Crystal; Symmetry; Theory; Result
K₃LaP₂O₈; P2₁/m, #11; r²SCAN; "electron occupation of the 3p subshell per potassium atom 6.0; DOS-weighted average of E − E_VBM over occupied K 3p states -11.49 eV; electron occupation of the 5d subshell per lanthanum atom 1.1; DOS-weighted average of E − E_VBM over occupied La 5d states -3.31 eV; electron occupation of the 4f subshell per lanthanum atom 0.2; DOS-weighted average of E − E_VBM over occupied La 4f states -2.07 eV"
Rh₂Ti₂La; I4/mmm, #139; r²SCAN; "electron occupation of the 4d subshell per rhodium atom 8.3; E_F-referenced center of mass of the occupied Rh 4d partial DOS -3.13 eV"
AgPS₄; P1̄, #2; r2SCAN+rVV10; "electron occupation of the 4d subshell per silver atom 9.4; DOS-weighted average of E − E_VBM over occupied Ag 4d states -4.84 eV; electron occupation of the 3p subshell per phosphorus atom 2.8; electron occupation of the 3p subshell per sulfur atom 4.5; DOS-weighted average of E − E_VBM over occupied S 3p states -2.71 eV"
ZnPbBP₂O₉; P1̄, #2; r²SCAN; "electron occupation of the 6s subshell per lead atom 1.9; DOS-weighted average of E − E_VBM over occupied Pb 6s states -4.89 eV; electron occupation of the 6p subshell per lead atom 0.8; DOS-weighted average of E − E_VBM over occupied Pb 6p states -3.40 eV; electron occupation of the 3d subshell per zinc atom 9.9; DOS-weighted average of E − E_VBM over occupied Zn 3d states -3.78 eV"
GaPtZr; P6̄2c, #190; r²SCAN; "electron occupation of the 4d subshell per zirconium atom 2.9; E_F-referenced center of mass of the occupied Zr 4d partial DOS -2.74 eV; electron occupation of the 5d subshell per platinum atom 8.8; E_F-referenced center of mass of the occupied Pt 5d partial DOS -4.18 eV; electron occupation of the 4s subshell per gallium atom 1.2; E_F-referenced center of mass of the occupied Ga 4s partial DOS -7.07 eV"
In₃Ir₂La₃; P6̄2m, #189; r²SCAN; "electron occupation of the 5d subshell per lanthanum atom 2.2; E_F-referenced center of mass of the occupied La 5d partial DOS -2.42 eV; electron occupation of the 4f subshell per lanthanum atom 0.2; E_F-referenced center of mass of the occupied La 4f partial DOS -1.60 eV; electron occupation of the 5d subshell per iridium atom 8.1; E_F-referenced center of mass of the occupied Ir 5d partial DOS -2.18 eV"
halite (NaCl); -; r²SCAN; "electron occupation of the 3p subshell per chlorine atom 5.8; DOS-weighted average of E − E_VBM over occupied Cl 3p states -0.79 eV"
ZrCuAgIn; F-43m; r²SCAN; "electron occupation of the 5s subshell per indium atom 1.2; E_F-referenced center of mass of the occupied In 5s partial DOS -6.90 eV; electron occupation of the 5p subshell per indium atom 2.8; E_F-referenced center of mass of the occupied In 5p partial DOS -3.34 eV"
CuAg₂O₂; Immm, #71; r2SCAN+U; "electron occupation of the 4d subshell per silver atom 9.8; E_F-referenced center of mass of the occupied Ag 4d partial DOS -3.37 eV; electron occupation of the 3d subshell per copper atom 9.3; E_F-referenced center of mass of the occupied Cu 3d partial DOS -4.34 eV; electron occupation of the 2p subshell per oxygen atom 5.1; E_F-referenced center of mass of the occupied O 2p partial DOS -3.79 eV"
In₄Mg₉; I4/m, #87; r²SCAN; "electron occupation of the 5s subshell per indium atom 1.6; E_F-referenced center of mass of the occupied In 5s partial DOS -5.53 eV; electron occupation of the 5p subshell per indium atom 3.2; E_F-referenced center of mass of the occupied In 5p partial DOS -2.74 eV"
Cu4W3MoO16; P1; r2SCAN+U; "electron occupation of the 3d subshell per copper atom 9.1; DOS-weighted average of E − E_VBM over occupied Cu 3d states -3.25 eV; electron occupation of the 5d subshell per tungsten atom 3.0; DOS-weighted average of E − E_VBM over occupied W 5d states -4.34 eV; electron occupation of the 4d subshell per molybdenum atom 3.3; DOS-weighted average of E − E_VBM over occupied Mo 4d states -4.38 eV"
AuYS₂; R3̄m, #166; r2SCAN+rVV10; "electron occupation of the 4d subshell per yttrium atom 1.7; electron occupation of the 5d subshell per gold atom 9.6; DOS-weighted average of E − E_VBM over occupied Au 5d states -2.47 eV; electron occupation of the 3p subshell per sulfur atom 4.8; DOS-weighted average of E − E_VBM over occupied S 3p states -2.62 eV"
PtSnN₄H₁₂Cl₆; Cmce, #64; r2SCAN+rVV10; "electron occupation of the 2p subshell per nitrogen atom 4.2; DOS-weighted average of E − E_VBM over occupied N 2p states -6.46 eV; electron occupation of the 1s subshell per hydrogen atom 0.4; DOS-weighted average of E − E_VBM over occupied H 1s states -7.31 eV; electron occupation of the 3p subshell per chlorine atom 5.5; DOS-weighted average of E − E_VBM over occupied Cl 3p states -2.29 eV"
Mn₂ScGeC; Cmcm, #63; r²SCAN; "electron occupation of the 3d subshell per scandium atom 1.8; E_F-referenced center of mass of the occupied Sc 3d partial DOS -2.39 eV; electron occupation of the 3d subshell per manganese atom 5.8; E_F-referenced center of mass of the occupied Mn 3d partial DOS -2.38 eV; electron occupation of the 4s subshell per germanium atom 1.5; E_F-referenced center of mass of the occupied Ge 4s partial DOS -9.33 eV"
Mo₂V₃Nb; P4/mmm, #123; r²SCAN; "electron occupation of the 4d subshell per niobium atom 4.4; E_F-referenced center of mass of the occupied Nb 4d partial DOS -1.85 eV; electron occupation of the 3d subshell per vanadium atom 3.9; E_F-referenced center of mass of the occupied V 3d partial DOS -1.49 eV; electron occupation of the 4d subshell per molybdenum atom 5.4; E_F-referenced center of mass of the occupied Mo 4d partial DOS -2.11 eV"
K2LiCdBr5; Cmc21; r2SCAN+rVV10; "electron occupation of the 3p subshell per potassium atom 6.0; DOS-weighted average of E − E_VBM over occupied K 3p states -11.67 eV; electron occupation of the 4d subshell per cadmium atom 10; DOS-weighted average of E − E_VBM over occupied Cd 4d states -7.02 eV; electron occupation of the 4p subshell per bromine atom 5.7; DOS-weighted average of E − E_VBM over occupied Br 4p states -1.06 eV"
C₉H₁₂BrNO₃S; P1̄, #2; r2SCAN+rVV10; "electron occupation of the 2p subshell per carbon atom 2.8; DOS-weighted average of E − E_VBM over occupied C 2p states -4.71 eV; electron occupation of the 1s subshell per hydrogen atom 0.7; DOS-weighted average of E − E_VBM over occupied H 1s states -5.34 eV; electron occupation of the 2p subshell per oxygen atom 4.7; DOS-weighted average of E − E_VBM over occupied O 2p states -3.14 eV"
MoV₃Se₈; Pm, #6; r2SCAN+rVV10; "electron occupation of the 3d subshell per vanadium atom 3.8; E_F-referenced center of mass of the occupied V 3d partial DOS -2.14 eV; electron occupation of the 4d subshell per molybdenum atom 5.2; E_F-referenced center of mass of the occupied Mo 4d partial DOS -2.75 eV; electron occupation of the 4p subshell per selenium atom 4.3; E_F-referenced center of mass of the occupied Se 4p partial DOS -3.10 eV"
InTlSiF₆; P3m1, #156; r²SCAN; "electron occupation of the 5p subshell per indium atom 0.4; DOS-weighted average of E − E_VBM over occupied In 5p states -4.24 eV; electron occupation of the 3p subshell per silicon atom 0.7; DOS-weighted average of E − E_VBM over occupied Si 3p states -6.20 eV; electron occupation of the 2p subshell per fluorine atom 5.6; DOS-weighted average of E − E_VBM over occupied F 2p states -4.13 eV"
Rh3In3Ga; R-3m; r²SCAN; "electron occupation of the 4s subshell per gallium atom 1.1; E_F-referenced center of mass of the occupied Ga 4s partial DOS -7.16 eV; electron occupation of the 4p subshell per gallium atom 2.0; E_F-referenced center of mass of the occupied Ga 4p partial DOS -3.85 eV"
CuKSbI₆; C2, #5; r2SCAN+U+rVV10; "electron occupation of the 3p subshell per potassium atom 6.0; E_F-referenced center of mass of the occupied K 3p partial DOS -13.95 eV; electron occupation of the 3d subshell per copper atom 9.8; E_F-referenced center of mass of the occupied Cu 3d partial DOS -2.43 eV; electron occupation of the 5s subshell per antimony atom 1.8; E_F-referenced center of mass of the occupied Sb 5s partial DOS -9.11 eV"
Rb3PaNp2Te6; C2/m; r2SCAN+rVV10; "electron occupation of the 4p subshell per rubidium atom 6.0; E_F-referenced center of mass of the occupied Rb 4p partial DOS -12.72 eV; electron occupation of the 6d subshell per protactinium atom 2.3; electron occupation of the 5f subshell per protactinium atom 2.0; E_F-referenced center of mass of the occupied Pa 5f partial DOS -0.79 eV; electron occupation of the 6d subshell per neptunium atom 2.0"
SnRh₂P; Pmmn, #59; r²SCAN; "electron occupation of the 4d subshell per rhodium atom 8.2; E_F-referenced center of mass of the occupied Rh 4d partial DOS -3.43 eV; electron occupation of the 5s subshell per tin atom 1.4; E_F-referenced center of mass of the occupied Sn 5s partial DOS -7.98 eV; electron occupation of the 5p subshell per tin atom 2.5; E_F-referenced center of mass of the occupied Sn 5p partial DOS -3.71 eV"
Bi₅GaPd₄; C2/m, #12; r²SCAN; "electron occupation of the 4d subshell per palladium atom 9.3; E_F-referenced center of mass of the occupied Pd 4d partial DOS -3.39 eV; electron occupation of the 4s subshell per gallium atom 1.2; E_F-referenced center of mass of the occupied Ga 4s partial DOS -6.96 eV; electron occupation of the 4p subshell per gallium atom 2.1; electron occupation of the 6s subshell per bismuth atom 1.9"